Calculated properties

SrCu4Sn2 (I4/mcm), (310) surface / r2SCAN meta-GGA / molecular CH4 adsorption energy (DFT, r2SCAN) -0.24 eV
monoclinic Cu2HgSnTe3S(010) surface (Cm, No. 8) / r2SCAN meta-GGA / molecular CH4 adsorption energy (DFT, r2SCAN) -0.08 eV
A15 Nb3Pt(211) surface (Pm-3n, No. 223) / r2SCAN meta-GGA / molecular CH4 adsorption energy (DFT, r2SCAN) -0.34 eV
orthorhombic dysprosium iridium germanide (DyIrGe) (Pnma, No. 62), (101)-oriented surface / r2SCAN meta-GGA / molecular CH4 adsorption energy (DFT, r2SCAN) -0.24 eV
tetragonal AgZn2InPo4(110) surface (I-42m, No. 121) / r2SCAN meta-GGA / molecular CH4 adsorption energy (DFT, r2SCAN) -0.08 eV
cubic Sm3Au3Bi4 intermetallic (I-43d, No. 220), (110)-oriented surface / r2SCAN meta-GGA / molecular CH4 adsorption energy (DFT, r2SCAN) -0.29 eV
tetragonal ordered HgTe0.75Se0.25(001) surface (I-42m, No. 121) / r2SCAN meta-GGA / molecular CH4 adsorption energy (DFT, r2SCAN) -0.07 eV
Cu2MgGeTe4 (I-42m), (102) surface / r2SCAN meta-GGA / molecular CH4 adsorption energy (DFT, r2SCAN) -0.09 eV
Nd2Ru2O7 (Fd-3m), (110) surface / r2SCAN meta-GGA / molecular CH4 adsorption energy (DFT, r2SCAN) -0.18 eV
BaZn2Sn2 (I4/mmm), (103) surface / r2SCAN meta-GGA / molecular CH4 adsorption energy (DFT, r2SCAN) -0.15 eV
orthorhombic YNiZn intermetallic (Pnma, No. 62), (210)-oriented surface / r2SCAN meta-GGA / molecular CH4 adsorption energy (DFT, r2SCAN) -0.24 eV
monoclinic sodium iron titanium oxide (NaFeTi3O8) (Cm, No. 8), (010)-oriented surface / r2SCAN meta-GGA / molecular CH4 adsorption energy (DFT, r2SCAN) -0.18 eV
hexagonal AcMg3Zn2 intermetallic (P6/mmm, No. 191), (11-20)-oriented surface / r2SCAN meta-GGA / molecular CH4 adsorption energy (DFT, r2SCAN) -0.16 eV
trigonal Sc2Pd3Sn intermetallic (P-3m1, No. 164), (11-20)-oriented surface / r2SCAN meta-GGA / molecular CH4 adsorption energy (DFT, r2SCAN) -0.21 eV
InGaSeS (P-3m1), (11-20) surface / r2SCAN meta-GGA / molecular CH4 adsorption energy (DFT, r2SCAN) -0.18 eV
tetragonal silver indium telluride (AgInTe2) (I-42d, No. 122), (110)-oriented surface / r2SCAN meta-GGA / molecular CH4 adsorption energy (DFT, r2SCAN) -0.10 eV
tetragonal potassium niobium oxide (K4Nb3O10) (I4/mmm, No. 139), (001)-oriented surface / r2SCAN meta-GGA / molecular CH4 adsorption energy (DFT, r2SCAN) -0.10 eV
tetragonal ordered In0.5Al0.5Sb(112) surface (P-4m2, No. 115) / r2SCAN meta-GGA / molecular CH4 adsorption energy (DFT, r2SCAN) -0.09 eV
Ru2NbAl (Fm-3m), (110) surface / r2SCAN meta-GGA / molecular CH4 adsorption energy (DFT, r2SCAN) -0.22 eV
La3PdCu3 (Cmcm), (010) surface / r2SCAN meta-GGA / molecular CH4 adsorption energy (DFT, r2SCAN) -0.13 eV
Hf8C5 (R-3m), (01-12) surface / r2SCAN meta-GGA / molecular CH4 adsorption energy (DFT, r2SCAN) -0.12 eV
hexagonal rhenium boride (ReB3) (P-6m2, No. 187), (10-10)-oriented surface / r2SCAN meta-GGA / molecular CH4 adsorption energy (DFT, r2SCAN) -0.25 eV
monoclinic niobium oxide (Nb2O3) (C2/c, No. 15), (100)-oriented surface / r2SCAN meta-GGA / molecular CH4 adsorption energy (DFT, r2SCAN) -0.22 eV
cubic aluminum chromium selenide (AlCr4Se8) (F-43m, No. 216), (100)-oriented surface / r2SCAN meta-GGA / molecular CH4 adsorption energy (DFT, r2SCAN) -0.07 eV
cubic strontium tantalum oxide (Sr3Ta4O12) (Im-3m, No. 229), (100)-oriented surface / r2SCAN meta-GGA / molecular CH4 adsorption energy (DFT, r2SCAN) -0.23 eV
Hf5Ge3 (P63/mcm), (0001) surface / r2SCAN meta-GGA / molecular CH4 adsorption energy (DFT, r2SCAN) -0.30 eV
Y5Ge6 (Cmmm), (010) surface / r2SCAN meta-GGA / molecular CH4 adsorption energy (DFT, r2SCAN) -0.28 eV
trigonal zirconium palladium phosphide (ZrPd2P2) (P-3m1, No. 164), (10-11)-oriented surface / r2SCAN meta-GGA / molecular CH4 adsorption energy (DFT, r2SCAN) -0.11 eV
trigonal barium niobium oxide (Ba8Nb7O24) (P-3m1, No. 164), (10-12)-oriented surface / r2SCAN meta-GGA / molecular CH4 adsorption energy (DFT, r2SCAN) -0.13 eV
MgZn3O4 (Cm), (010) surface / r2SCAN meta-GGA / molecular CH4 adsorption energy (DFT, r2SCAN) -0.31 eV
orthorhombic hafnium gallium germanide (HfGaGe) (Cmcm, No. 63), (131)-oriented surface / r2SCAN meta-GGA / molecular CH4 adsorption energy (DFT, r2SCAN) -0.22 eV
cubic perovskite ScRh3B(100) surface / r2SCAN meta-GGA / molecular CH4 adsorption energy (DFT, r2SCAN) -0.11 eV